| compound | symmetry | theory | result |
|---|---|---|---|
| monoclinic Li₂MnCrO₄ (lithium manganese chromium oxide) | C2/c, monoclinic | r2SCAN+U | distance to the next valence band of its spin 0.46 eV |
| Ba3Mn2ScO9 | P-3m1 | r2SCAN+U | permittivity at 633 nm (ε1) 7.5; permittivity at 633 nm (ε2) 2.9 |
| orthorhombic Ca₂Al₂Sn₂O₉ (calcium aluminum tin oxide) | Pbcn, orthorhombic | r2SCAN | mean Bader charge (Ca) 1.61 e; mean Bader charge (Al) 2.56 e; mean Bader charge (Sn) 2.56 e; mean Bader charge (O) -1.50 e |
| tetragonal Li₂TlInTe₄ (lithium thallium indium telluride) | I-4, tetragonal | r2SCAN+rVV10 | electron mass (in the ab plane) 0.39 m_e; electron mass (along c) 0.79 m_e |
| tetragonal SrCuAg intermetallic | I-4m2, tetragonal | r2SCAN | mean Bader basin volume (Sr) 20.6 Å³; mean Bader basin volume (Cu) 23.8 Å³; mean Bader basin volume (Ag) 29.7 Å³ |
| cubic Pd₇Ag intermetallic | Fm-3m, cubic | r2SCAN | electrons per atom (filled shells, Pd 4d) 9.3; band centre from the Fermi level (filled shells, Pd 4d) -2.41 eV; electrons per atom (filled shells, Ag 4d) 9.8; band centre from the Fermi level (filled shells, Ag 4d) -4.15 eV |
| BaNdReN4 | P21/m | r2SCAN | formation energy -1.07 eV per atom |
| orthorhombic La₃Al₂Sn₂ intermetallic | Immm, orthorhombic | r2SCAN | field gradient Vzz (Al) 1.15 ×10²¹ V/m²; field gradient's asymmetry (Al) 0.27; quadrupole coupling size (Al) 4.09 MHz; highest NQR line (Al) 1.21 MHz; field gradient Vzz (Sn) -6.90 ×10²¹ V/m²; field gradient's asymmetry (Sn) 0.02 |
| hexagonal C₂InSV₄ | P-6m2, hexagonal | r2SCAN | elastic constant (C11) 321 GPa; elastic constant (C12) 77.4 GPa; elastic constant (C13) 126 GPa; elastic constant (C33) 310 GPa; elastic constant (C44) 123 GPa |
| hexagonal Ti₂Cr₃Si (titanium chromium silicide) | P6₃/mmc, hexagonal | r2SCAN | nearest neighbours (Cr–Cr) 2.30 Å; nearest neighbours (Cr–Si) 2.47 Å; nearest neighbours (Ti–Si) 2.80 Å |
| orthorhombic Nb₄Cr₃Ru intermetallic | Pmmm, orthorhombic | r2SCAN | absorption of a small sphere in water (400 to 700 nm) 8.0 μm²/μm³; absorption of a small sphere in water (700 to 1350 nm) 4.1 μm²/μm³ |
| BaPtAs | I41md | r2SCAN+rVV10 | states at the Fermi level per eV per atom of its element (Ba 5d) 0.26; states at the Fermi level per eV per atom of its element (Pt 5d) 0.43; states at the Fermi level per eV per atom of its element (As 4s) 0.018; states at the Fermi level per eV per atom of its element (As 4p) 0.67 |